Computed values

1. β-Ga2O3, Si_Ga-Hf_Ga: hybrid DFT (HSE06) complex binding energy for Fermi level at the host's own trapped hole's level (isolated defects minus complex) -0.23 eV, complex binding energy for Fermi level in the middle of the gap (isolated defects minus complex) -0.23 eV, complex binding energy for Fermi level at the conduction band minimum (isolated defects minus complex) -0.23 eV, complex binding energy for neutral defects (isolated defects minus complex) -0.23 eV
2. Ba1 Cu1 F1 Se1 (P4/nmm, No. 129), point defect H_i: r2SCAN with HSE06 band edges ε(+/0) − Ev 0.96 eV, donor ionization energy (+/0) 1.58 eV, acceptor ionization energy (0/-) 1.34 eV, Ec − ε(0/-) 1.20 eV
3. YPdIn intermetallic (P-62m, No. 189), (10-10) surface plane, In-terminated, with Pd beneath and, on the other side, YPdIn-terminated, with In beneath: DFT (r2SCAN) average surface energy 1.32 J/m2, mean tensile surface stress averaged over in-plane directions 1.1 N/m
4. ZrV0.5Mn0.5P (Pnma, No. 62), random solid solution: DFT (r2SCAN) enthalpy of formation -1.1 eV atom⁻¹
5. TaW7 intermetallic (Im-3m, No. 229), manganese dissolved at low concentration: DFT (r2SCAN) (remark: it replaces Ta; with a chemical potential of -0.45 eV for the replaced atom) enthalpy of dissolution of the solute from its elemental form 0.90 eV
6. hafnon (HfSiO4), V_Hf-P_Si: DFT (r2SCAN) (remark: P_Si–v_Hf can rearrange into a lower defect) ε(-/3-) − Ev 0.97 eV
7. hexagonal La2O3, diffusion of the S_O-V_O complex, doubly positive: hybrid DFT (HSE06) (remark: this method missed its lab check) hopping barrier within the (0 0 1) plane 1.47 eV
8. D019 Ti3Ga (P63/mmc), (0001) surface, ending in Ti3Ga over Ti3Ga: DFT (r2SCAN) WF 4.2 eV
9. Sr3GeO (Pnma), N on Ge's site, in the growth that favours it most: r2SCAN+rVV10 with HSE06 band edges formation energy with the Fermi level at midgap 2.00 eV
10. LaCo0.5Ru0.5Si (P4/nmm), random alloy: r2SCAN+rVV10 energy of mixing 8.3 meV per atom, Ω (regular solution model) 0.100 eV per shared site, total spin moment per atom 0.00 μB per atom, crystallographic density Dx 6.72 g/cm³, excess volume over the linear Vegard interpolation between end members -0.7 %
11. As1 Te4 Ti1 (C2/m, No. 12): r2SCAN+rVV10 energy per unit area required to peel a layer from the bulk 22.3 meV/Å^2, per-atom exfoliation energy 101 meV per atom, density of states D(EF) of the free-standing layer 0.35 per eV per atom, monolayer work function 5.29 eV, layer thickness d (between outermost atomic centres) 3.36 Å
12. monoclinic ZrO2, Ti_Zr-C_O: hybrid DFT (HSE06) complex binding energy for C_O^•• + Ti_Zr^× → (C_O-Ti_Zr)^•• (isolated defects minus complex) 1.63 eV, complex binding energy for C_O′′ + Ti_Zr^× → (C_O-Ti_Zr)′′ (isolated defects minus complex) 0.54 eV
13. BN (P63/mmc), Al migration by the interstitial mechanism, hexagonal, charge +1: hybrid DFT (HSE06) barrier to migration along the (0 0 1) plane 0.20 eV
14. AgCu3O2 (silver copper oxide) (R-3m, No. 166), point defect V_Ag: hybrid DFT (HSE06) acceptor ionization energy (0/-) 0.12 eV, Ec − ε(0/-) 1.83 eV
15. ZnGa4As4S (R3m), Ga vacancy, site 3a at 0 0 0.4: hybrid DFT (HSE06) ε(2-/3-) − Ev 0.84 eV, Ec − ε(2-/3-) 0.59 eV
16. F1 O5 Se1 Sr1 V1 (Pbca, No. 61), point defect F_i, in the growth that favours it most: r2SCAN with HSE06 band edges formation energy in the +1 charge state with the Fermi level at the valence band maximum -0.79 eV, formation energy in the 0 charge state with the Fermi level at the valence band maximum 1.56 eV, formation energy in the -1 charge state with the Fermi level at the valence band maximum 4.23 eV
17. ScNiCuSi2 (scandium nickel copper silicide) (I-4m2, No. 119), (001) surface plane, terminated by a half layer of Sc, with Si beneath: DFT (r2SCAN) surface energy σ 2.1 J/m2
18. As4 Cd2 Si1 (Pnma, No. 62), point defect S_As, site 4c at 0.1 0.25 0.96, in the growth that favours it most: r2SCAN with HSE06 band edges (remark: further charges may be stable) formation energy in the +1 charge state with the Fermi level at the valence band maximum 0.60 eV, formation energy in the 0 charge state with the Fermi level at the valence band maximum 1.35 eV
19. wurtzite ZnO (P63mc), F on O's site next to F on O's site: PBE0 complex binding energy for F_O^• + F_O^• → (F_O-F_O)^•• (isolated defects minus complex) -0.49 eV
20. AgGaTe2 (I-42d), F on Te's site, in the growth that favours it most: r2SCAN+rVV10 with HSE06 band edges formation energy in the +1 charge state with the Fermi level at the valence band maximum 1.44 eV, formation energy in the 0 charge state with the Fermi level at the valence band maximum 2.28 eV, formation energy in the -1 charge state with the Fermi level at the valence band maximum 2.63 eV
21. TaCo4Ga3 intermetallic (I4/mmm, No. 139), (001) surface plane, terminated by a half layer of Ga, with 2 Co beneath: DFT (r2SCAN) surface energy σ 2.3 J/m2
22. Cr1 F6 Si1(010) (P-1, No. 2), F-terminated, with 2 F beneath, from the bulk band edges: hybrid DFT (HSE06) ionization energy 7.3 eV
23. Co4Ni intermetallic (I4/m, No. 87), (101) surface plane, terminated by a half layer of Ni, with Co beneath: DFT (r2SCAN) mean in-plane tensile surface stress 1.8 N/m
24. LaNi2In (Pmma), neutral In vacancy, In-rich: DFT (r2SCAN) unrelaxed defect formation energy 2.05 eV, change in total magnetization 0.0 μB
25. MgO (magnesium oxide) (Fm-3m, No. 225), B_Mg-Al_Mg: hybrid DFT (HSE06) (remark: Al_Mg–B_Mg(-3) can rearrange into a lower defect; Al_Mg–B_Mg(-3) has rearranged away from the named sites; the host may rearrange around Al_Mg–B_Mg(-3); some electrons of Al_Mg–B_Mg(-3) may be the host's own; Al_Mg–B_Mg can rearrange into a lower defect; some electrons of B_Mg(-2) may be the host's own) complex binding energy for Fermi level at the conduction band minimum (isolated defects minus complex) 1.91 eV
26. orthorhombic LaGaO3 (Pnma), (001) surface, ending in 2 O over O, from the bulk band edges: hybrid DFT (HSE06) electron affinity χ 1.8 eV
27. double perovskite Sr2ScTaO6 (P21/c, No. 14), point defect N_O, site 4e at 0.32 0.23 0.03: DD-RSH-CAM (remark: further charges may be stable) ε(3+/2+) − Ev 1.78 eV, Ec − ε(3+/2+) 4.65 eV, ε(2+/0) − Ev 2.61 eV, Ec − ε(2+/0) 3.82 eV, acceptor ionization energy (0/-) 2.90 eV, Ec − ε(0/-) 3.53 eV
28. Cu2As (copper arsenide) (P4/nmm, No. 129), (101) surface plane, Cu-terminated, with Cu and As beneath: DFT (r2SCAN) mean in-plane tensile surface stress -1.5 N/m
29. ZrAs2Te (Pm): hybrid DFT (HSE06) calculated monolayer band gap 0.47 eV
30. FeRuO4 (iron ruthenium oxide) (P21/c, No. 14), (10-1) surface plane, terminated by 2 O, with FeRu beneath, from the bulk band edges: hybrid DFT (HSE06) ionization energy 8.2 eV
31. Y10Ga3Sb3 (yttrium gallium antimonide) (P-62m, No. 189), (10-11) surface plane, YGa-terminated, with YSb beneath and, on the other side, YSb-terminated, with Y beneath: DFT (r2SCAN) average surface energy 1.14 J/m2, mean tensile surface stress averaged over in-plane directions 0.4 N/m
32. CaGa2Se4 (Fddd), Se vacancy, site 32h at 0.0 0.25 0.66, in the growth that favours it most: r2SCAN with HSE06 band edges (remark: further charges may be stable) formation energy in the +2 charge state with the Fermi level at the valence band maximum -0.39 eV, formation energy in the +1 charge state with the Fermi level at the valence band maximum 1.44 eV, formation energy in the 0 charge state with the Fermi level at the valence band maximum 2.10 eV, formation energy in the -1 charge state with the Fermi level at the valence band maximum 4.38 eV, formation energy in the -2 charge state with the Fermi level at the valence band maximum 6.83 eV